compound & space group & system & theory & median mean free path of heat-carrying phonons [nm] & median phonon group velocity (heat-carrying modes) [km/s] & median heat-carrier lifetime [ps] \\
\hline
tetragonal Al2 Te5 & No. 87 & at T = 600 K & r2SCAN+rVV10 & 28 & 1.7 & 15 \\
ZnSc2S4 & Fd-3m & at 600 K & DFT-r2SCAN & 57 & 3.1 & 19 \\
cubic Fe2 Si1 Ti1 & No. 225 & at T = 300 K & DFT-r2SCAN & 55 & 3.8 & 18 \\
monoclinic Pa1 Se4 Y1 & No. 12 & at T = 600 K & r2SCAN+rVV10 & 27 & 2.1 & 12 \\
tetragonal Bi1 Ni1 O6 Ta1 & No. 102 & at T = 600 K & r2SCAN+U & 16 & 2.7 & 5.1 \\
AgCoInF6 & P-31c & at 300 K & r2SCAN+U & 6.7 & 1.5 & 3.9 \\
monoclinic Al9 Ir2 & No. 14 & at T = 300 K & DFT-r2SCAN & 25 & 3.4 & 5.7 \\
cubic Al1 Hf1 Ir1 Ru1 & No. 216 & at T = 300 K & DFT-r2SCAN & 84 & 2.8 & 29 \\
monoclinic Na5 P3 Sn1 & No. 14 & at T = 300 K & DFT-r2SCAN & 8.4 & 2.4 & 3.4 \\
hexagonal P1 Sr1 & No. 189 & at T = 300 K & r2SCAN+rVV10 & 43 & 2.7 & 13 \\
trigonal Al1 Cu2 Fe1 O4 & No. 164 & at T = 300 K & r2SCAN+U & 110 & 4.0 & 25 \\
SrCaSeS & R3m & at 600 K & r2SCAN+rVV10 & 16 & 2.4 & 5.9 \\
o-LuFeO3 & - & at T = 600 K & r2SCAN+U & 19 & 2.9 & 4.9 \\
GdSF & P4/nmm & at 300 K & DFT-r2SCAN & 23 & 2.6 & 8.1 \\
triclinic Hf1 Na2 O7 Si2 & No. 2 & at T = 300 K & DFT-r2SCAN & 13 & 3.1 & 3.6 \\
Mn2GaCr3S8 & R-3m & at 300 K & DFT-r2SCAN & 140 & 3.2 & 39 \\
CuAl2-type Ta2Ni & - & at T = 300 K & DFT-r2SCAN & 53 & 2.3 & 26 \\
cubic Al1 Ba2 Nb1 O6 & No. 225 & at T = 600 K & DFT-r2SCAN & 18 & 3.6 & 4.1 \\
rhombohedral Al1 Cd1 Sb1 Se1 & No. 160 & at T = 300 K & r2SCAN+rVV10 & 73 & 1.9 & 35 \\
cubic ordered Zr0.25Ti0.75N & No. 221 & at T = 600 K & DFT-r2SCAN & 51 & 4.9 & 9.5 \\
tetragonal Mg1 P2 & No. 96 & at T = 300 K & DFT-r2SCAN & 130 & 3.1 & 36 \\
monoclinic Co1 Mn2 S8 Ti2 & No. 12 & at T = 600 K & DFT-r2SCAN & 7.9 & 2.9 & 2.5 \\
orthorhombic Cu3 S2 Se2 V1 & No. 35 & at T = 300 K & DFT-r2SCAN & 110 & 2.0 & 46 \\
rhombohedral F6 Ti1 V1 & No. 148 & at T = 600 K & r2SCAN+U & 2.9 & 3.0 & 1.2 \\